Task: estimate the r2SCAN+rVV10 result for one O atom on free-standing graphene with a divacancy whose 4 rim atoms are replaced by O (remark: r2SCAN+rVV10 missed the one such barrier measured; bonds of the sheet break open; changing places with one of the sheet's atoms may be far easier; changing places with one of the sheet's atoms is probably far easier).
Answer: relative energy ΔE at the permeation TS (vs. free atom) -1.79 eV, energy at the penetration saddle point, ½ O2 reference 1.01 eV and saddle-point energy for passage through the sheet, relative to the pristine-sheet adatom 0.00 eV

Task: estimate the HSE06+rVV10 on r2SCAN+rVV10 geometries result for Pb on free-standing graphene with an O_4 divacancy (O substituting rim carbons) (remark: the same calculation in r2SCAN+rVV10 missed its lab check; the highest hop lies on one face, not in the crossing).
Answer: E_TS (through-sheet penetration, free atom = 0) 1.35 eV and saddle-point energy for permeation through the sheet, relative to an adatom on the pristine sheet 1.81 eV